DFT results

Formula, Space group, Case, Theory, Remark, Result
monoclinic ZrO₂, P2₁/c, "Nb at the Zr position (NbZr), dopant: Nb, 25%", mBJ, -, net spin magnetisation per cell 1 μB; largest local magnetic moment (spin contribution) 0.878 μB
orthorhombic Hg₂GeO₄, Fddd, "neutral Hg-on-Ge antisite defect (HgGe), 28-atom host supercell", DFT-LDA, -, net spin magnetisation per cell 1.973 μB; largest local magnetic moment (spin contribution) 0.194 μB
tetragonal CoZnO₂, P4̄m2, "neutral native O interstitial (Oᵢ), 32-atom host supercell", HSE06 hybrid DFT, -, net spin magnetisation per cell 0.000 μB; largest local magnetic moment (spin contribution) 2.426 μB
rhombohedral BaTiO₃, -, "In at the Ti position (InTi), sublattice concentration 1/7", DFT (PBEsol), doubtful, net spin magnetisation per cell 0.931 μB
orthorhombic SrSnO₃, Imma, "neutral Sn vacancy (VSn), 30-atom host supercell", DFT (PBEsol), -, net spin magnetisation per cell 4 μB; largest local magnetic moment (spin contribution) 0.440 μB
tetragonal LiZnPS₄, I4̄, "Si at the P position (SiP), sublattice concentration 1/5", r2SCAN meta-GGA, -, net spin magnetisation per cell 0.969 μB; largest local magnetic moment (spin contribution) 0.096 μB
tetragonal CdS, I4̄m2, "Mn at the Cd position (MnCd), doped with 12.5% manganese and biaxially strained by +2% in the (001) plane", DFT (PBE), -, net spin magnetisation per cell 5 μB; largest local magnetic moment (spin contribution) 4.144 μB
monoclinic InGa₅N₆, Cm, "neutral N vacancy (VN) (site 2 of 6), 36-atom host supercell", DFT (PBEsol), doubtful, net spin magnetisation per cell 0.390 μB; largest local magnetic moment (spin contribution) 0.056 μB
rhombohedral ordered Mg₀.₅Zn₀.₅SiO₃, R3, "vanadium at the Si position (site 1 of 2), dopant: V, 25%", DFT (PBEsol), -, net spin magnetisation per cell 1 μB; largest local magnetic moment (spin contribution) 0.771 μB
rhombohedral ZnSiN₂, R3m, "neutral Si vacancy (VSi), 28-atom host supercell", PBE+D3(BJ), "doubtful: the moment doesn't fit the electron count, so bands are partly filled on this k-mesh", net spin magnetisation per cell 1.184 μB; largest local magnetic moment (spin contribution) 0.664 μB
orthorhombic ordered Hf₀.₅Ti₀.₅O₂, Pmc2₁, "neutral Hf vacancy (VHf), 24-atom host supercell", r2SCAN meta-GGA, -, net spin magnetisation per cell 2 μB; largest local magnetic moment (spin contribution) 0.757 μB
tetragonal ordered BTa₀.₅Nb₀.₅O₄, I4̄m2, "W at the Ta position (WTa), sublattice concentration 1/4", DFT (PBE), -, net spin magnetisation per cell 0.998 μB; largest local magnetic moment (spin contribution) 0.639 μB
tetragonal CdCr₂Se₄, I4₁/amd, "Pb at the Cr position (PbCr), sublattice concentration 1/8", r2SCAN meta-GGA, -, net spin magnetisation per cell 20 μB; largest local magnetic moment (spin contribution) 3.190 μB
trigonal ordered W₀.₅Mo₀.₅Se₁.₅Te₀.₅, P3m1, "Sb at the Te position (SbTe), sublattice concentration 1/4", rev-vdW-DF2, "doubtful: the moment doesn't fit the electron count, so bands are partly filled on this k-mesh", net spin magnetisation per cell 0.628 μB; largest local magnetic moment (spin contribution) 0.074 μB
Li2TaNbO6, R3, "Mn substituting for Li (site 1 of 2), 1 in 8", DFT (PBE), "doubtful: the moment doesn't fit the electron count, so bands are partly filled on this k-mesh", net spin magnetisation per cell 5.254 μB; largest local magnetic moment (spin contribution) 4.670 μB
cubic ordered Si₀.₈₇₅Ge₀.₁₂₅, P4̄3m, "As at the Ge position (AsGe), sublattice concentration 1/4", DFT (PBE), doubtful, net spin magnetisation per cell 0.406 μB; largest local magnetic moment (spin contribution) 0.026 μB